When monoclinic magnesium zinc oxide (Mg5ZnO6) (C2/m) is calculated with r2SCAN+U, the magnetic moment is 0.00 μB/atom.
We ran optB86b-vdW on rhombohedral Bi2Sb2S3 (R-3m) and found that its magnetic moment is 0.00 μB/atom.
We ran r2SCANh on wurtzite-stannite Li2CdGeS4 and found that its magnetic moment is 0.00 μB/atom.
We ran r2SCAN+rVV10 on thortveitite-type In2Si2O7 and found that its magnetic moment is 0.00 μB/atom.
We ran r2SCAN meta-GGA on AgGaGe2Se6 (Cc) and found that its magnetic moment is 0.00 μB/atom.
When monoclinic cesium copper gold sulfide (CsCuAu2S2) (C2/m) is calculated with r2SCAN+rVV10, the magnetic moment is 0.00 μB/atom.
We ran r2SCAN+rVV10 on cubic Cd4TeSe3 (P-43m) and found that its magnetic moment is 0.00 μB/atom.
We ran r2SCAN meta-GGA on ScPt2In2 (P-3m1) and found that its magnetic moment is 0.00 μB/atom.
When orthorhombic dysprosium aluminum sulfide (Dy3AlS6) (Cmc21) is calculated with r2SCAN meta-GGA (remark: 4f moments left out), the magnetic moment is 0.00 μB/atom.
When ZnAl4As4Se (R3m) is calculated with r2SCAN meta-GGA, the magnetic moment is 0.00 μB/atom.
When hexagonal gadolinium zinc aluminum sulfide (Gd3ZnAlS7) (P63) is calculated with r2SCAN meta-GGA (remark: the magnetic order is undecided), the magnetic moment is 0.00 μB/atom.
When triclinic barium gallium oxide (Ba3Ga4O9) (P-1) is calculated with r2SCAN meta-GGA, the magnetic moment is 0.00 μB/atom.
We ran r2SCAN+U on triclinic Mg2MnAsO6 (P1) and found that its magnetic moment is 0.00 μB/atom.
When monoclinic Ni3In4 intermetallic (C2/m) is calculated with r2SCAN meta-GGA, the magnetic moment is 0.00 μB/atom.
We ran r2SCAN meta-GGA on hexagonal aluminum rhodium oxide (AlRhO3) (P63/mmc) and found that its magnetic moment is 0.00 μB/atom.
We ran r2SCAN meta-GGA on hexagonal magnesium platinum gallium germanide (Mg4Pt2GaGe) (P-6m2) and found that its magnetic moment is 0.00 μB/atom.